DFT results

Formula  Space group  Functional  Maximum dynamically screened moment of a d shell in the paramagnetic state [μB]  Largest unscreened (instantaneous) d-shell local moment [μB]  Quasiparticle mass enhancement 1/Z
Ti6CON  P42nm  PBEsol+DMFT  0.100  1.580  1.194